HfFeGa2 (Cmcm) / r²SCAN+rVV10 / electronic density of states near the Fermi level (within about 0.2 eV) 0.412 states/eV per atom / spin polarization near E_F -49.53 % / maximum atom-resolved spin moment 2.107 μB